DFT results

[B2GP-PLYP-D3(BJ)//ωB97X-D3(BJ)] dissociative electron attachment to gas-phase SeOF₂ yielding SeOF⁻ + F (remark: not checked against measurements): thermochemical threshold energy at 0 K = 1.92 eV
[r2SCAN on HSE06 geometries] diamond cubic Si in Fd-3m, Sb on Si's site next to interstitial C, charge +2, spin 1/2, about Cs symmetry, nucleus: C with 3 Si at 1.77 to 1.85 Å, part of the defect and with the most spin: net spin on the atom (in its Voronoi cell) = 0.474 electrons